According to r2SCAN, Ir2ZnGe (P4/mmm) has a resistivity times mean free path along worst axis of 18.9 ×10⁻¹⁶ Ω m².
According to r2SCAN, SrCo₂P₂N (I4/mmm) has a resistivity times mean free path along worst axis of 24.4 ×10⁻¹⁶ Ω m² and a spin polarisation of current of 13 %.
According to r2SCAN, Y₃Ni₂Au (P4/mmm) has a resistivity times mean free path along worst axis of 11.6 ×10⁻¹⁶ Ω m².
At the r2SCAN level, Mg2Ru2Ge (P4/mbm) shows a resistivity times mean free path along worst axis of 21.9 ×10⁻¹⁶ Ω m² and a spin polarisation of current of -15 %.